DFT results

DFT-r2SCAN run on barium tellurate (001) surface (space group #14), top layer O, then Ba, from the bulk band edges finished: ionization potential = 5.62 eV
DFT-r2SCAN run on CsNS2O4F2 (space group P21/c), (001) surface, ending in F over O, from the bulk band edges finished: ionization potential = 8.01 eV
r2SCAN+rVV10 run on C₃H₅LiO₄ (112̄) surface (space group #14), top layer H (out of Li₂H₅CO), then Li₂H₄CO (out of Li₂H₅CO) and HO₃, from the bulk band edges finished: ionization potential = 6.75 eV
DFT-r2SCAN run on LiGdCl₄ (001) surface (space group #88), top layer 2 Cl, then LiGd, from the bulk band edges finished: ionization potential = 8.35 eV
DFT-HSE06 run on ordered SiSe₀.₅S₁.₅ (401̄) surface (space group #8), top layer S, then S, from the bulk band edges finished: ionization potential = 6.76 eV
DFT-HSE06 run on lithium cuprate (101) surface (space group #71), top layer a half layer of Cu, then Li, from the bulk band edges finished: ionization potential = 6.01 eV
DFT-r2SCAN run on ZnBeSe2 (space group Cm), (30-1) surface, ending in Se over Zn2Be2Se3, from the bulk band edges finished: ionization potential = 5.93 eV
DFT-r2SCAN run on RuSi₂ (001) surface (space group #64), top layer 2 Si, then 2 Ru, from the bulk band edges finished: ionization potential = 4.58 eV